compound & space group & functional & result \\
\hline
Sc-Zn compound ScZn$_3$ & Pm-3m & rev-vdW-DF2 & density of electronic states g(E) within roughly 0.2 eV on either side of the Fermi level 0.816 states/eV per atom; average electron speed at the Fermi level 4.881 10⁵ m/s \\
barium tantalum oxide (BaTaO$_3$) & Pm-3m & DFT-PBEsol & electron-phonon coupling constant λ 0.216; electron mean free path at room temperature 17.16 nm \\
KNaLi2Be4Sb3P & Cm & PET-OMAD-S (machine-learned potential) & formation enthalpy -0.27 eV per atom \\
PbZn3Se2STe & Cm & DFT-r2SCAN & calculated bandgap 1.45 eV \\